## bixbyite In2O3 [Ia-3], F on O's site next to a vacancy of In, on the In site with 6 O neighbours at a mean 2.19 Å, net spin 1 μB at charge +1 and 0 μB at charge 0
HISS results
remark: one charge is never the lowest (negative U)
mass-weighted displacement ΔQ between the charge states (+1/0): 3.43 amu^½ Å
largest displacement of an atom between the charge states (+1/0): 0.13 Å